* regular Si-N bond near the interface of Si3N4 on Si(001), 0.5 Å into the Si from interface 1, total charge 0, reaction: Si-N + H2O → Si-OH + H-N: HISS (remark: one path at one site in one model; the start is hardly a minimum; not checked against measurements) energy of the initial state relative to the neutral site alone and H2O in the gas 0.87 eV
* a-HfO2 (6.7 OH/nm²), N atom (bonded to 2 C and Zr, and to Hf of the surface) of intact adsorbed Zr(NMe2)4, adsorbed at an areal density of 0.84/nm²: HSE06 ΔSCF on r2SCAN+rVV10 geometries (remark: its lab check passed, but had no case like this; one small patch, and a learned potential made the glass; at best metastable, as a reacted form is lower; a bond of the surface opens) core-level N 1s binding energy (from the vacuum level of the adsorbate-free surface, calibrated to one measured line) 402.96 eV
* a-Al2O3 (7.2 OH/nm²), tetrakis(tert-butoxo)hafnium adsorbed, simulation cell cross-section 2.22 nm²: r2SCAN+rVV10 (remark: not checked against measurements; includes a surface proton's move; one patch of a glass that a learned potential made; the slab has a lower form) molecular adsorption energy (negative if bound) -2.25 eV
* bare W(110), tetrakis(dimethylamido)hafnium adsorbed on a full inhibitor layer of trimethoxy(phenyl)silane (bound by SiPh(OMe)3 → SiC9H13O3* + ½ H2; 1.3 per nm²), 1.48 nm² cell: transition-state theory on rev-vdW-DF2//r2SCAN+rVV10 (remark: not checked against measurements; with estimated vibrations) Arrhenius activation energy of molecular desorption (250 °C) 0.82 eV, log10 of the rate constant of molecular desorption in s⁻¹ (150 °C) 9.3, log10 of the rate constant of molecular desorption in s⁻¹ (250 °C) 11.2, log10 of the rate constant of molecular desorption in s⁻¹ (350 °C) 12.4